{"compound": "MnFe3", "space_group": "No. 123", "system": "neutral iron vacancy (VFe) (next to 8 Fe), 32-atom cell", "method": "vdW-DF-cx", "density of states within about 0.4 eV of the Fermi level [states/eV per atom]": 1.315, "spin polarisation near the Fermi level [%]": 40.92, "net spin moment of the cell [μB]": 54.2, "largest spin moment on one atom [μB]": 2.035}
{"compound": "rutile-type iridium oxide", "system": "neutral oxygen vacancy (VO), 24-atom cell", "method": "optB88-vdW", "density of states within about 0.4 eV of the Fermi level [states/eV per atom]": 0.478}
{"compound": "pyrite-type SiP2", "space_group": "Pa-3", "system": "neutral Si vacancy, 24-atom cell", "method": "GGA-PBE", "density of states within about 0.4 eV of the Fermi level [states/eV per atom]": 0.314}
{"compound": "Sn3Si5", "space_group": "R3", "method": "GGA-PBE", "density of states within about 0.4 eV of the Fermi level [states/eV per atom]": 0.286}
{"compound": "AgCuAl3", "space_group": "No. 156", "system": "substitutional lithium on the silver site (LiAg), 1 in 6", "method": "r2SCAN meta-GGA", "density of states within about 0.4 eV of the Fermi level [states/eV per atom]": 0.268}
{"compound": "Si2CGe", "space_group": "No. 156", "system": "neutral germanium-on-silicon antisite defect (GeSi) (site 1 of 6), 36-atom cell", "method": "GGA-PBEsol", "density of states within about 0.4 eV of the Fermi level [states/eV per atom]": 0.226}
{"compound": "Co3NiSi8", "space_group": "No. 2", "system": "substitutional gallium on the silicon site (GaSi) (next to 2 Co and 2 Ni), 1 in 24", "method": "DFT-LDA", "density of states within about 0.4 eV of the Fermi level [states/eV per atom]": 0.298}
{"compound": "fluorite-type cobalt disilicide", "system": "substitutional copper on the cobalt site (CuCo), 1 in 8", "method": "r2SCAN meta-GGA", "density of states within about 0.4 eV of the Fermi level [states/eV per atom]": 0.259}